GaRuSr4O8 [Cmmm], point defect Ga_i^0, 28-site supercell | HLE16 (remark: not the ground state; doubtful) | computed widest gap near the Fermi level 0.382 eV